First-principles data

According to r2SCAN+rVV10, the band of the bend of OH bonded to Si (mixed with the Si-O stretch of OH bonded to Si; motion of the slab's own bonds; the lower in wavenumber of 2 such; 4 modes per cell) at the reacting site before the step O-MoOCl3* + H2O → O-MoOCl2(OH)* + HCl (earlier: MoOCl4 binds at O-H and loses Cl as HCl) on hydroxylated α-cristobalite SiO2(101) (single silanols, 4.9 OH/nm²) (1.6 nm² supercell) has a relative contribution of the named vibration to the band of 61 %.
At the r2SCAN level, an O atom (bonded to 3 In and 1 Zn; 2.74 Å from the defect) at an O vacancy (charge 0; the missing O was bonded to 2 In and 1 Ga; nearest metals In at 1.6 Å, Ga at 1.7 Å, In at 2.2 Å, In at 3.1 Å and Zn at 3.5 Å) in amorphous oxide with a metal composition of In:Ga:Zn = 3:1:1 (remark: not checked against measurements; a learned potential made the glass; with the core hole its sign may differ) shows an O 1s binding energy shift without final-state effects, relative to the O average in the defect-free film of -0.10 eV and an initial-state O 1s core-level binding energy shift relative to the same atom in the defect-free structure of -0.17 eV.
At the TASK level, the O interstitial near the SiO2/4H-SiC(11-20) interface (7.4 Å deep in the 4H-SiC at interface 2, 0 charge state bonded to 1 C + 1 Si, -2 charge state bonded to 4 Si) (remark: one site in one model; the same calculation in HSE06 missed its lab check) shows a defect effective U parameter centered on charge state -1 of -2.28 eV.
At the r2SCAN+rVV10 level, a shorted capacitor of tetragonal (P4mm) KNbO3 (001) between Ag(001) electrodes (17 cation planes thick, ending in NbO2, fcc Ag strained to fit the film, started as one domain, polarity named as it started, planes counted from the interface that the polarization points away from) (remark: not checked against measurements; the film split into two opposed domains, so its polarization and field are only means) shows a Bader charge averaged over the cations in cation plane 1 of 2.68 e, a Bader charge averaged over the cations in cation plane 2 of 0.83 e, a Bader charge averaged over the cations in cation plane 3 of 2.80 e, a Bader charge averaged over the cations in cation plane 4 of 0.83 e, a Bader charge averaged over the cations in cation plane 5 of 2.82 e and a Bader charge averaged over the cations in cation plane 6 of 0.83 e.
According to rev-vdW-DF2//r2SCAN+rVV10, the reaction HfI3* + F* → HfFI3(g) at the added Hf atom (originally bonded to 6 F) on HfF4(100) with a single HfF4 unit added (surface unit cell of 1.52 nm²) (remark: not checked against measurements) has an energy cost of releasing the etch product from the surface into the gas phase of 1.21 eV.
At the PBEsol level, the band of the bend of OH bonded to two Al (mixed with the rock of CH3 bonded to Si; the lower in wavenumber of 2 such; 2 modes per cell) at the reacting site before the step O-H* + O-SiMe2(NMe2)* → (O)2SiMe2* + HNMe2 (earlier: SiMe2(NMe2)2 binds at O-H and loses NMe2 as HNMe2) on (0001)-oriented α-Al2O3 with a hydroxylated surface (15.3 bridging OH sites/nm²) (1.4 nm² supercell) (remark: not checked against measurements; rough, from few k-points) shows an IR intensity per cell summed over both in-plane directions of 70 km/mol.
At the r2SCAN level, Ag at the Σ3 (112)[1-10] symmetric tilt grain boundary of bcc W (most open W substitutional site, solute coverage 1/0.74 nm⁻²) (remark: this method missed its lab check) shows a segregation energy relative to a substitutional site in bulk W (negative = favorable segregation) of -0.20 eV.
At the r2SCAN+rVV10 level, P21/c Hf0.5Zr0.5O2 with 6.25% of the cations replaced by Ga and 6.25% by P (no applied stress, one SQS realization with cell contents Hf14Zr14Ga2P2O64) (remark: not checked against measurements) shows a Hill-averaged bulk modulus of 194 GPa and a modulus of rigidity (Hill average) of 71 GPa.
According to HSE06, zinc on the yttrium site in C-type Y2O3 (at the Y site with 6 O neighbors (average distance 2.28 Å), spin moment 1 μB in the 0 charge state and 0 μB in the -1 charge state) (remark: the same atoms are lower as another defect; such values missed their lab check) has a structural relaxation energy of the q = 0 state from the atomic positions of the q = -1 state of 0.98 eV, a HR factor, q = 0, starting at the q = -1 geometry of 26, an effective phonon frequency ħΩ for charge state 0 in the 0/-1 configuration coordinate diagram of 31 meV, a structural relaxation energy of the q = -1 state from the atomic positions of the q = 0 state of 1.24 eV, a HR factor, q = -1, starting at the q = 0 geometry of 32 and an effective phonon frequency ħΩ for charge state -1 in the 0/-1 configuration coordinate diagram of 34 meV.
At the ωB97M-V/SMD//B3LYP-D4 level, the aqueous cleavage of the Si-O bond of Si(OSiH3)2(OH)-OH (a cluster model of SiO2) by OH⁻ (3 further explicit waters, etchant at 1 mol/L, associative path) (remark: this method missed its lab check) shows an electronic energy change on forming the reactant complex from the isolated reactants of -94.8 kJ/mol, an electronic energy of TS1 (Si–O bond formation and H transfer) relative to the separated reactants of -42.4 kJ/mol, an electronic energy of the adduct intermediate relative to the separated reactants of -85.5 kJ/mol, an electronic energy ΔEel of the second TS (H transfer with rupture of the Si–O bond) referenced to the infinitely separated reactants of -45.6 kJ/mol and an electronic energy of the product complex relative to the isolated reactants of -92.1 kJ/mol.
According to LAK on r2SCAN geometries, an O atom (neighbours Zn at 1.89 Å (which has 3 O), Zn at 2.07 Å (4 O), In at 2.29 Å (6 O), In at 2.32 Å (5 O); 2.3 Å from the defect) at an O vacancy (charge 0; the missing O was bonded to 5 Zn; nearest metals Zn at 1.7 Å, Zn at 1.8 Å, Zn at 2.0 Å, Zn at 2.1 Å and Zn at 2.5 Å) in amorphous indium zinc oxide with an atomic In:Zn ratio of 1:2 (remark: such values missed their lab check; a learned potential made the glass; it may ionize in a larger cell) has an oxygen-17 quadrupolar coupling C_Q of 2.19 MHz and an electric-field-gradient (EFG) asymmetry η of 0.23.
At the optB88-vdW//rev-vdW-DF2 level, the reaction Rh(EtCp)(cod)* → Rh(cyclo[CH2CH2CHCHCH2CHCHCH])(EtCp)* + H* on Rh(211) precovered with 7.9 O per nm² (1.78 nm² cell, cod: 1,5-cyclooctadiene) (remark: the same calculation in rev-vdW-DF2 missed its lab check on clean surfaces' barriers; the layer rearranges into a higher form than its reference, and a lower one may exist) shows an activation barrier relative to the adsorbed reactant of 1.31 eV and a transition-state energy relative to the gas-phase reactant of -0.52 eV.
According to HSE06, carbon on the boron site next to oxygen on the nitrogen site in BN (space group F-43m, no. 216) (charge -1, spin 1/2, about Cs symmetry, nucleus: N with 3 B at 1.48 to 1.49 Å, 2.32 Å from the atom with the most spin) has an isotropic hyperfine parameter A_iso of ¹⁴N of 31.9 MHz, a ¹⁴N anisotropic hyperfine constant b (A∥ = a + 2b) of 4.60 MHz, a CQ(¹⁴N) of -2.62 MHz, an EFG asymmetry (Vxx − Vyy)/Vzz of 0.07, a net spin within the atom's Voronoi cell of 0.080 electrons and a s contribution to the site's PAW-sphere spin magnetisation of 0.011 electrons.
At the r2SCAN level, B segregant at the N-terminated Ir(111)/WC-type TaN(0001) coincidence interface (interfacial solute density of one atom per 1.02 nm², 16:13 surface cells in coincidence at 13.9°, TaN side strained by 2.7% and 2.7%) (remark: not checked against measurements; an idealized interface, with no sites tried inside the TaN) shows a segregation energy from interstitial solution in bulk iridium to the energetically most favourable site (negative if bound) of -1.89 eV.
According to r2SCAN on HSE06 geometries, a gallium-on-phosphorus antisite in GaP (charge +1, spin 3/2, about Td symmetry, nucleus: P with 4 Ga at 2.35 to 2.36 Å, 7.72 Å from the atom with the most spin, mean of 12 alike) (remark: the ground state is unsure; the isotropic part lacks core polarization) has an isotropic ³¹P hyperfine coupling constant of 8.33 MHz and a ³¹P dipolar HFC A_dip (A∥ = A_iso + 2A_dip) of 2.10 MHz.
At the BEEF-vdW on rescaled rev-vdW-DF2 geometries level, O out-diffusion at the N-terminated ε-TaN(10-11) surface (initial state: most stable site 2.15–4.3 Å deep, final state: most stable subsurface site down to 2.15 Å, moving atom: the most weakly adsorbed of 8 O per cell (9.5 nm⁻²), others remain adsorbed) (remark: not checked against measurements; the layer reconstructs the surface, and other reconstructions may be lower; a whole plane shifted sideways, so it may depend on the slab's size; metastable, as a structure with a displaced host atom lies lower; the saddle leads to a state with a displaced host atom; not the effective barrier, as the route passes a lower minimum that would trap the atom) shows an energy of the saddle point relative to the starting site, without zero-point energy of 0.83 eV.
At the TASK level, O-vacancy defect near the interface of an amorphous La2O3 film on amorphous HfO2 (distance to interface 2 = 3.2 Å, in a-HfO2, Hf coordination number 3) (remark: one site in one model; the same calculation in HSE06 missed its lab check) shows a defect effective U parameter centered on charge state 0 of 0.78 eV and a defect effective U parameter centered on charge state -1 of 0.03 eV.
At the RPBE ΔSCF on r2SCAN+rVV10 geometries level, a Cl atom (bonded to Mo; one of 2 alike) of intact adsorbed MoOCl4 on Ir(111)-(2×2)-O (θ = 1/4, fcc sites) (adsorption density 0.98 nm⁻²) (remark: not checked against measurements; at best metastable, as a reacted form is lower) shows a Cl 2p3/2 binding energy shift relative to Cl bonded to Mo in gas-phase MoOCl4 (work function of the adsorbate-free surface added) of -2.78 eV.
According to B2GP-PLYP-D3(BJ)//ωB97X-D3(BJ), the gas-phase dissociative ionization e⁻ + YCl3(PMe3) → YCl3 + PMe3⁺ + 2 e⁻ (remark: not checked against measurements) has a thermochemical threshold Eth(0 K) of 9.30 eV.
At the HISS level, a Si vacancy near the SiO2/Si0.75Ge0.25(001) interface (Si0.75Ge0.25 strained to Si) (located in Si0.75Ge0.25, interface 1 at a distance of 3.5 Å) (remark: one site in one model; one charge is only metastable; the defect moves or rebonds away from this site; a nearby site is lower; a lower state of another sort isn't counted; includes a wider rearrangement of the stack; the same calculation in HSE06 missed its lab check) shows a defect transition level (+2/0) above EV of Si0.75Ge0.25 of -0.07 eV.
According to HSE06 on r2SCAN geometries, Cd on Si's site at the Frank partial of interstitial type in Si (space group Fd-3m) (Burgers vector 1/3⟨111⟩, line along ⟨110⟩, fault plane (111), core structure: 5/7 ring, with every atom fourfold, one defect per 15.4 Å of line) (remark: the same calculation in r2SCAN missed its lab check) has a segregation energy from the bulk (charge state -1) to the dislocation core (charge state 0), Fermi level at mid-gap, sign chosen so that positive means attraction of 2.51 eV and a defect–dislocation binding energy for q = 0, positive for attraction of 2.61 eV.
According to HSE06 on r2SCAN geometries, an O atom (neighbours Ga at 1.84 Å (which has 4 O), Ga at 1.86 Å (3 O), Zn at 2.00 Å (4 O); 2.42 Å from the defect) at an O vacancy holding one H (charge 0; as H on metal; the missing O was bonded to 2 Ga and 1 Zn; nearest metals Ga at 1.8 Å, Zn at 2.0 Å, Ga at 2.2 Å, Ga at 2.6 Å and Ga at 2.8 Å) in amorphous gallium zinc oxide with an atomic Ga:Zn ratio of 5:1 (remark: not checked against measurements; a learned potential made the glass; it may ionize in a larger cell; this form is never the stable one in HSE06) has a ¹⁷O a_iso of -44.3 MHz, a principal ¹⁷O HFCC (smallest in magnitude) of -34.7 MHz, an intermediate-magnitude principal component of the oxygen-17 hyperfine interaction of -35.1 MHz and a ¹⁷O hyperfine coupling Azz (largest-magnitude principal value) of -63.2 MHz.
At the PBEsol on r2SCAN geometries level, the recoil ejection of Al from the surface of AlN(10-10), with one F on each top Al and one H on each top N (kick along the outward normal to the Al atom, which has 4 Al-N bonds to the surface and lies 2.45 Å below the highest atom, 0.93 nm² cell at 0 K) (remark: not checked against measurements) shows an energy to remove a neutral Al atom to infinity without relaxation of 14.18 eV.
According to HSE06, the gold interstitial in rutile MgF2 (remark: a lower state may be missing; spin-orbit coupling matters here, and is left out; less sure for a partly filled d or f shell; the host's gap may be too narrow; this method missed its lab check) has an E(+/-) - E_VBM of 5.96 eV and an E_CBM - E(+/-) of 3.51 eV.
According to rev-vdW-DF2 on r2SCAN+rVV10 geometries, the reaction Al-O + HF → Al-F + H-O of one molecule with one Al-O bond in amorphous MgAl2O4 (at one 1.84 Å bond picked for a low transition state, with the attacked Al bonded to 5 O, and the leaving O to 2 Al and 1 Mg at angles of 94° and 141° to the bond) (remark: barely checked against measurements; a learned potential made the glass; probably about 0.2 eV too low, to judge by coupled cluster on molecules; the search is unsure in glasses with a metal; the attacked bond doesn't fully break) has a transition-state energy relative to the gas-phase molecule and pristine glass of -0.16 eV and a reaction barrier measured from the molecule's most stable state beside the bond of 0.29 eV.
At the r2SCAN with HSE06 band edges level, palladium on the aluminum site in ordered AlSb0.125As0.875 (space group F-43m, no. 216) (ordered alloy, 16e site, 3 As + 1 Sb neighbours at a mean 2.49 Å) (remark: less sure for a partly filled d or f shell; a charge may not be stable; a lower state may be missing) shows an E(-/2-) - E_VBM of 1.63 eV and an E_CBM - E(-/2-) of 0.02 eV.
According to r2SCAN, N diffusion along the Σ11 (113)[1-10] symmetric tilt grain boundary in bcc Mo (remark: this method missed its lab check) has a segregation energy, E_seg, with respect to the most stable bulk site in Mo (negative for attraction) of -2.53 eV.
At the PBEsol on rescaled r2SCAN geometries level, a free-standing 0.45 nm diameter [100] nanowire of PdSi (space group Pnma, no. 62) (6 atoms/cell, cell formula Pd3Si3) (remark: this method missed its lab check on elements' work functions; partly reconstructed from the ideal cut; counted from a Fermi level inside its gap) shows a work function Φ of 4.39 eV.
At the r2SCAN level, W_i diffusion in ZrC (space group Fm-3m, no. 225) (remark: not checked against measurements) shows a 3D migration barrier of 1.35 eV and a dissolution energy of W at the rate-limiting saddle point (reference: bulk tungsten) of 9.87 eV.
According to r2SCAN on HSE06 geometries, strontium on the hafnium site next to tungsten on the hafnium site in ordered Hf0.5Zr0.5O2 (space group Pc, no. 7) (polar orthorhombic phase, Hf and Zr in alternate (001) planes, charge -2, spin 1, about C1 symmetry, nucleus: O with 1 Zr at 1.97 Å, 1 W at 2.00 Å and 1 Sr at 2.26 Å, 2.0 Å from the atom with the most spin) (remark: in a test radical the isotropic part was over 25% off the all-electron value) has a Fermi contact hyperfine coupling a_iso of ¹⁷O of -4.31 MHz and an A_dip(¹⁷O) (A∥ = A_iso + 2A_dip) of -2.66 MHz.
According to PBE0-D3(BJ)//ωB97X-D3(BJ), the gas-phase ligand exchange Ni(acac)2 + Al(CH3)3 → Ni(acac)(CH3) + Al(acac)(CH3)2 (acac: acetylacetonate) (remark: not checked against measurements; a ground state's spin is unsure) has a ΔHTS (T = 298 K, triplet, step 2/2, rel. to separated reactants) of -44.3 kJ/mol.
At the HSE06 level, beryllium on the gallium site next to the hydrogen interstitial in beta-Ga2O3 (charge +1, spin 1/2, on the Ga site with 4 O at a mean 1.84 Å, about C1 symmetry, nucleus: Ga with 4 O at 1.82 to 1.87 Å, 3.36 Å from the atom with the most spin) shows a nuclear quadrupole coupling constant (NQCC) of gallium-69 of 21.7 MHz, an EFG asymmetry (Vxx − Vyy)/Vzz of 0.84, a net spin within the atom's Voronoi cell of -0.002 electrons, a s contribution to the site's PAW-sphere spin magnetisation of -0.001 electrons, a Np↑ − Np↓ in the atom's PAW sphere of -0.002 electrons and an atomic d spin population ρd (PAW sphere) of 0.001 electrons.